At the HSE06 on r2SCAN+rVV10 geometries level, tetragonal (P42/nmc) HfO2 with Sr on 6.25% of the cation sites and compensating vacancies on 3.12% of the O sites (clamped to the polar phase's (001) plane at 0% biaxial strain, in its own lowest orientation, one quasi-random Hf30Sr2O62 cell) (remark: not checked against measurements; the tetragonal cell is distorted, and is tetragonal only on average) shows a shift of the highest occupied level from its position in the polar Pca2_1 film, using anion alignment of 0.04 eV and a conduction band minimum relative to that of the polar Pca21 film (aligned at the anions) of 0.66 eV.
According to TASK on r2SCAN geometries, tin-doped α-Ga2O3 (R-3c), 3.12% Ga-site substitution, 1.3×10²¹ cm⁻³ (periodic array of neutral dopants, at the undoped r2SCAN lattice, no spin-orbit coupling) (remark: the same calculation in HSE06 missed its lab check) has a calculated carrier-induced bandgap shift at matched electron density (undoped host, uniform neutralising background) of -0.036 eV, an electron optical effective mass (undoped host, same electron concentration, jellium background) of 0.445 m_0 and an intraband plasma frequency of the pure host at equal electron doping with a homogeneous neutralizing background of 2.00 eV.
At the HSE06 on r2SCAN+rVV10 geometries level, In-doped polar orthorhombic ZrO2 (Pca2₁) with In on 6.25% of cation sites and charge-compensating vacancies on 1.56% of O sites ((001) film at -2% biaxial strain, one quasi-random Zr30In2O63 cell, uniform polarization reversal through the tetragonal structure) (remark: not checked against measurements) shows an energy barrier to polarisation reversal, ΔEb of 29.0 meV per formula unit.
According to HSE06 ΔSCF on r2SCAN geometries, a Ga atom (neighbours O at 1.91, 1.94, 1.95 and 2.01 Å; H at 1.65 Å; nearest metal In at 2.87 Å; 1.65 Å from the defect) at an O vacancy with one H 2.0 Å away (charge -1; as H on metal; the missing O was bonded to 1 In and 2 Ga; the metals nearest to the vacant site are In at 1.5 Å, Ga at 2.0 Å, Ga at 2.6 Å, Zn at 3.3 Å and Ga at 3.4 Å) in a-In–Ga–Zn–O with cation ratio In:Ga:Zn = 2:3:1 (remark: not checked against measurements; a learned potential made the glass; it may ionize in a larger cell; metals trap two of the electrons, and in HSE06 such forms are almost never as stable as charge +1; without the cell's charged background, about 0.2 eV higher per unit of positive charge) has a Ga 2p chemical shift in binding energy, referenced to the average of all Ga sites in the defect-free film of -0.68 eV.